Simulation summary

When RuGa3 (P42/mnm) is calculated with vdW-DF-cx, the direction-averaged hole mass mh (harmonic mean) is 0.281 m0.
When CSi5 (P-6m2) (-0.5% equibiaxial strain in (0001)) is calculated with DFT (PBEsol), the atomic volume is 16.4 A^3/atom.
We ran DFT (PBEsol) on CdZnSn2O6 (R3) and found that its enthalpy of formation is -1.54 eV per atom.
When ScBiAl2O6 (P4/mmm) is calculated with HSE06 hybrid DFT, the computed lowest direct bandgap is 4.091 eV.
When Mg4ZnO5 (R-3m) (+3% equibiaxial strain in (10-10)) is calculated with DFT (PBE), the strain perpendicular to the (10-10) plane is -1.531 %.
We ran r2SCAN+SOC on B1 NbC and found that its second-order elastic constant C44 is 175.8 GPa. When it is measured, the C44 is 150 GPa (rock salt, single crystal).
When Na2TaSbO6 (Fm-3m) (pressure: 12 GPa) is calculated with DFT (PBEsol), the length of lattice vector a is 7.725 Å, the mass per unit volume is 6.408 g/cm3, the mean distance to the closest neighbouring atom is 2.090 Å and the mean distance d_avg of the 6 nearest atoms from the Sb site is 1.929 Å.
When alpha-Ga4GeO8 (-1% equibiaxial strain in (010)) is calculated with DFT (PBEsol), the d_max from Ga to its first coordination shell is 2.057 Å and the strain perpendicular to the (010) plane is 0.633 %.
We ran r2SCAN meta-GGA on CdSnMgO3 (P4mm) (pressure: 4 GPa) (remark: doubtful) and found that its conduction-band effective mass is 0.43 m0.
We ran DFT (PBEsol) on Li2MnO2F (Cc) and found that its largest on-site spin moment is 3.604 Bohr magnetons.
We ran PET-OMat-S (machine-learned potential) on chalcopyrite ZnSiAs2 and found that its atomic volume is 22.2 A^3/atom.
When PdAu (I4/mmm) is calculated with DFT (PBE), the enthalpy of formation is -0.07 eV per atom.
We ran DFT (PBEsol) on RuNiSi4 (P4/mmm) and found that its DOS within ~0.2 eV of EF is 0.340 states/eV per atom, its Hill shear modulus is 46.51 GPa, its aggregate Young's modulus Y (VRH) is 127.8 GPa, its second-order elastic constant C11 is 215.6 GPa, its second-order elastic constant C12 is 127.9 GPa and its second-order elastic constant C13 is 156.4 GPa.
We ran SevenNet-0 (machine-learned potential) on LuNi2B2C (I4/mmm) and found that its enthalpy of formation is -0.56 eV per atom.
When ScCrO3 (R3c) is calculated with PBE+U, the computed band gap is 2.53 eV.
When PdNi9Al2 (P4/mmm) (-3% equibiaxial strain in (001)) is calculated with rSCAN, the DOS within ~0.4 eV of EF is 0.926 states/eV per atom, the spin polarization ratio near the Fermi energy is -54.68 % and the largest on-site spin moment is 0.644 Bohr magnetons.
We ran PET-OMat-S (machine-learned potential) on Mn2ZnS3 (C2/m) (C2/m ordering) (remark: not the ground state) and found that its Hill shear modulus is 37.19 GPa, its aggregate Young's modulus Y (VRH) is 93.53 GPa, its frequency of the highest optical mode at Γ in the computed cell is 261.1 cm^-1, its energy relative to the ordered Immm structure is 1.033 meV atom⁻¹, its Hill-averaged Poisson ratio is 0.257 and its longitudinal sound speed in the polycrystalline material is 5.104 km s⁻¹.
We ran rev-vdW-DF2 on MoReTe4 (P-6m2) and found that its mass per unit volume is 8.607 g/cm3, its mean distance to the closest neighbouring atom is 2.719 Å, its length of lattice vector a is 3.587 Å, its lattice parameter c is 13.72 Å and its mean distance d_avg of the 3 nearest atoms from the Te site is 2.719 Å.
We ran DFT (PBE) on TaNbC2 (P4/mmm) and found that its DOS within ~0.2 eV of EF is 0.342 states/eV per atom, its average vF is 8.473 10⁵ m/s, its Hill shear modulus is 199.3 GPa, its aggregate Young's modulus Y (VRH) is 493.5 GPa, its second-order elastic constant C11 is 563.0 GPa and its second-order elastic constant C12 is 231.4 GPa.
When K2Na2OI2 (I4/mmm) (+3.6% equibiaxial strain in (001)) is calculated with DFT (PBEsol), the length of lattice vector a is 5.400 Å, the lattice parameter c is 15.23 Å, the mass per unit volume is 2.947 g/cm3, the mean distance to the closest neighbouring atom is 2.590 Å, the shortest Na–neighbor distance in the first coordination shell is 2.199 Å and the d_max from Na to its first coordination shell is 2.199 Å.
We ran mBJ on AlCl3 (C2/m) (-0.75% equibiaxial strain in (001)) and found that its computed lowest direct bandgap is 6.496 eV.
We ran DFT (PBEsol) on Co3PtNi3 (R3m) and found that its length of lattice vector a is 2.541 Å, its lattice parameter c is 42.45 Å, its mass per unit volume is 11.50 g/cm3, its mean distance to the closest neighbouring atom is 2.453 Å, its shortest Ni–neighbor distance in the first coordination shell is 2.431 Å and its d_max from Ni to its first coordination shell is 2.646 Å.
We ran DFT (PBE) on double perovskite Ba2LuNbO6 and found that its B0 is 142 GPa.
We ran DFT (PBEsol) on RhCu (P-6m2) and found that its total magnetic moment per atom is 0.11 μB per atom.